Calculated properties

At the RPBE + harmonic transition-state theory on rescaled r2SCAN geometries and vibrations level, N migration by the interstitial mechanism in IrSi [Pnma] (in the slowest direction, along [100]) (remark: not checked against measurements; reaching this path from the most stable site may cost more) shows a log10 of the diffusivity in m²/s (100 °C) of -24.6, a log10 of the diffusivity in m²/s (400 °C) of -16.3, a log10 of the diffusivity in m²/s (800 °C) of -12.4, an activation energy of diffusion (Arrhenius slope at 400 °C) of 1.38 eV and a log10 of the diffusion prefactor D0 in m²/s (400 °C) of -5.9.

According to r2SCAN+rVV10, the reaction Si-H + HF → Si-F + H2 of one molecule with one Si-H bond in hydrogenated amorphous silicon carbonitride (SiCN:H) with 39% H (modelled as Si36N22C28H54) (at one 1.5 Å bond picked as typical, with the attacked Si bonded to 1 H, 1 N and 2 C, and the leaving H to 1 Si) (remark: this method missed its lab check on reaction energies; the glass is a bond-switching model) has a reaction energy (from the free gas and the empty glass, with the by-product removed to the gas, negative if favourable) of -1.59 eV.

At the r2SCAN+rVV10 level, ZrO2, tetragonal, S.G. P42/nmc (on a (111) polar-phase template at -2% epitaxial strain, each phase in its own minimum-energy orientation) shows a mean Bader charge of Zr of 2.70 e and a mean Bader charge of O of -1.35 e.

At the LC-ωPBE-D3(BJ)/SMD//B3LYP-D4 level, the aqueous cleavage of the Si-Si bond of SiH(SiH3)2-SiH3 (a cluster model of silicon) by NH3 (3 further explicit waters, etchant at 1 mol/L, direct path with no adduct) (remark: this method missed its lab check; the change with temperature is unreliable) shows a log10 of the Eyring rate per bond in s⁻¹ (80 °C, 1 mol/L of etchant) of -12.2.

At the rev-vdW-DF2//r2SCAN+rVV10 level, H2 adsorbed on bare cubic TaN(100), distorted (1.54 nm² supercell) (remark: not checked against measurements; a structure isn't fully relaxed; its electronic state is in doubt; the ideal slab's distortion is peculiar to this cell) shows a molecular adsorption energy (negative if bound) of -0.08 eV.

At the r2SCAN+rVV10 level, Hf0.5Zr0.5O2:Ge (Pca2₁, Ge on 9.38% of cation sites) (unstressed, one Zr15Hf14Ge3O64 SQS, uniform polarization inversion, SA-type oxygen displacement across the cation planes, Pbcm structure on the path) shows a volume per cation site (at the transition state) of 32.23 Å³ and a calculated band gap (at the transition state) of 3.94 eV.

At the r2SCAN level, interstitial fluorine (F_i) diffusion in Ru2Al3 [#139] (remark: not checked against measurements; the barrier differs much at the rougher settings that chose the path) shows a migration barrier for diffusion in three dimensions (without zero-point energy) of 2.26 eV and a migration barrier for diffusion in three dimensions (with zero-point energy) of 2.27 eV.

At the rev-vdW-DF2//r2SCAN+rVV10 level, the removal of one surface atom as RuBr3(g) on Ru(0001) slab, initially bare, with Br surface coverage of 4.0 atoms per square nanometre (0.76 nm² surface cell) (remark: not checked against measurements; an upper bound) shows a removal energy (at the easiest site found, with any ligands taken from the surface) of 9.85 eV.

At the LAK with a full core hole on r2SCAN geometries level, an O atom (neighbours Ga at 1.83 Å (which has 4 O), Zn at 1.98 Å (4 O), In at 2.16 Å (5 O), In at 2.57 Å (5 O); 3.87 Å from the defect) at an O vacancy (charge +2; the missing O was bonded to 3 In and 1 Zn; nearest metals Zn at 1.9 Å, In at 2.3 Å, In at 2.4 Å, In at 2.6 Å and In at 3.4 Å) in amorphous In-Ga-Zn oxide (In:Ga:Zn = 3:1:2) (remark: such values missed their lab check; a learned potential made the glass; includes a lasting rearrangement of the glass) shows a shift of the onset of the O K-edge absorption (relative to the same atom without the defect) of -0.28 eV and a shift of the centroid of the O K-edge absorption (relative to the same atom without the defect) of 0.07 eV.

At the r2SCAN on r2SCAN+rVV10 geometries level, the reaction Si-C + HF → Si-F + H-C of one molecule with one Si-C bond in hydrogenated amorphous silicon carbide (SiC:H) with 42% H (modelled as Si40C44H60) (at one 1.89 Å bond picked as typical, with the attacked Si bonded to 4 C, and the leaving C to 2 H and 2 Si at angles of 105°, 107° and 115° to the bond) (remark: the same calculation in r2SCAN+rVV10 missed its lab check on reaction energies; the glass is a bond-switching model) shows a reaction energy (from the free gas and the empty glass, negative if favourable) of 0.22 eV.

According to r2SCAN, Y on Ga's site in α-Ga2O3 [R-3c] has a Bader charge of the Y atom (defect charge 0) of 2.22 e.

At the rev-vdW-DF2 level, the elementary step CH2CCHC* + * → CHCCHC* + H* on Ir(111) shows a C-H distance in the transition state (breaking bond) of 1.38 Å, a magnitude of the transition state's imaginary frequency (rigid slab) of 615 cm-1, a net Bader charge on the adsorbate in the transition state of -0.53 e and a zero-point correction to the forward barrier of -0.15 eV.

At the r2SCAN level, an In atom (bonded to 5 O; 3.72 Å from the defect) at an O vacancy holding one H (charge +1; as H on metal; the missing O was bonded to 1 In, 1 Ga and 2 Zn; nearest metals Ga at 1.8 Å, Zn at 2.0 Å, In at 2.1 Å, Zn at 2.7 Å and Zn at 3.0 Å) in amorphous phase of In-Ga-Zn-O with 5:1:6 cation stoichiometry (remark: such values missed their lab check, which had only other elements; a learned potential made the glass) shows a quadrupole coupling C_Q of ¹¹⁵In of 278 MHz and a field-gradient asymmetry η of 0.52.

At the PBEsol + dilute-defect thermodynamics level, Si vacancy in LaSi2 [I41/amd] (remark: the same calculation in r2SCAN missed its lab check on diffusion in compounds) shows an effective (Arrhenius) formation energy at 300 °C (stoichiometric crystal) of 1.03 eV, an effective (Arrhenius) formation energy at 300 °C (0.2 at.% excess La) of 0.00 eV and an effective (Arrhenius) formation energy at 300 °C (0.2 at.% excess Si) of 1.41 eV.

According to HSE06, nitrogen incorporated in place of oxygen in a low-density amorphous InGaZnO4 network (mass density 5.53 g/cm³) (O site, original bond lengths Ga–O 1.83 Å, Zn–O 1.98 and 2.49 Å, In–O 2.16 Å, EF at the CBM, referenced to ½N2 and ½O2) (remark: a learned potential made the glass; not checked against measurements, and a related check on crystals missed; a single hole may be bound too weakly; one site in one model) has a formation energy (charge 0) of 4.55 eV.

At the rev-vdW-DF2 level, the band of the O-H stretch of OH bonded to Si (2 modes per cell) at the reacting site before the step O-H* + SiMe2(NMe2)2 → O-SiMe2(NMe2)* + HNMe2 on α-cristobalite SiO2(101) with a single-silanol density of 4.9 nm⁻² (cell area 1.6 nm²) (remark: not checked against measurements) shows an infrared intensity (per cell, field normal to the surface) of 5.4 km/mol.

At the rev-vdW-DF2//r2SCAN+rVV10 level, the reaction OH(surface) + HBr(g) → Br(surface) + H2O(g) on hydroxylated monoclinic HfO2(-111), with 2.3 terminal OH and 2.3 bridging OH per nm², after replacing 0.8 OH per nm² by Br (1.31 nm² surface cell) (remark: not checked against measurements) shows a mean reaction energy (from zero up to this coverage) of -0.52 eV.

According to r2SCAN+rVV10, the reaction N-H* + BCl3 → N-BCl2* + HCl on a-Si3N4 with 4.3 NH2/nm² and 4.3 NH/nm² (1.16 nm² supercell) (remark: this method missed its lab check on barriers; includes a surface proton's move; its edge-sharing tetrahedra may be unusually reactive; one patch of a glass that a learned potential made; the slab has a lower form) has an activation barrier (from the adsorbed state) of 0.56 eV.

At the BEEF-vdW on rescaled rev-vdW-DF2 geometries level, Ag in place of one Ta atom 1.3 Å below the Al-terminated Al3Ta(110) surface (Ag relaxes off the site) (remark: the same calculation in rev-vdW-DF2 missed its lab check on pure metals) shows a substitution energy (Ag taken from solid Ag, Ta returned to solid Ta) of 1.33 eV and a segregation energy (from the like site 4.0 Å deep, negative if this site is favored) of -0.45 eV.

According to transition-state theory on rev-vdW-DF2//r2SCAN+rVV10 (no better than guessing on published processes), the initial uptake of MoO2Cl2 after the inhibitor 3-hexyne (100 Pa; a full layer wherever it stays) on Mo(110) (bare) vs. AlN(0001) (top Al atoms: 75% NH2, 25% NH3) (precursor pressure at the surface 10 Pa) (remark: this method missed its lab check on sticking probabilities; first steps on ideal surfaces, not a film's selectivity; the limits are for a further step that takes 1 s or no time; this approach missed its lab check on selectivity; uptake on AlN is rough; uptake on Mo(110) is rough) has a lower limit of log10 of the uptake rate on Mo(110) over that on AlN (250 °C) of -3.8, a lower limit of log10 of the uptake rate on Mo(110) over that on AlN (400 °C) of -2.7, a lower limit of log10 of the uptake rate on Mo(110) over that on AlN (550 °C) of -2.0, a upper limit of log10 of the uptake rate on Mo(110) over that on AlN (250 °C) of -0.6, a upper limit of log10 of the uptake rate on Mo(110) over that on AlN (400 °C) of -0.3 and a upper limit of log10 of the uptake rate on Mo(110) over that on AlN (550 °C) of 0.0.

According to ωB97X-D3(BJ), gaseous AlH(AsH3) (name: (arsine)hydridoaluminium) (remark: the neutral has a lower form) has a zero-point energy of 0.786 eV, a lowest harmonic wavenumber of 31 cm-1 and a highest harmonic wavenumber of 2313 cm-1.

At the optB88-vdW//rev-vdW-DF2 level, SiI3 adsorbed on the Co/Si-terminated CoSi2(110) surface (remark: the same calculation in rev-vdW-DF2 missed its lab check; some starts fell apart, so it may be short-lived) shows a formation energy (against HI(g), SiH4(g) and H2(g)) of -3.94 eV.

According to r2SCAN+rVV10, cluster of 6 Pd atoms on Ta(110) (no reaction with the surface) (remark: this method missed its lab check) has an energy of the heaped or upright form less the flat-lying form of 2.29 eV.

At the r2SCAN+rVV10 level, the reaction Si-N + HBr → Si-Br + H-N of one molecule with one Si-N bond in amorphous silicon nitride with 20 at.% incorporated H (SiN:H, simulated as Si44N62H26) (at one 1.79 Å bond picked for a low transition state, with the attacked Si bonded to 1 H and 3 N, and the leaving N to 1 H and 2 Si at angles of 119° and 126° to the bond) (remark: the glass is a bond-switching model; the molecule falls apart with no barrier; the attacked bond doesn't fully break; includes a lasting rearrangement of the glass) shows a zero-point correction to the reaction energy (from the free gas and the empty glass) of 0.19 eV.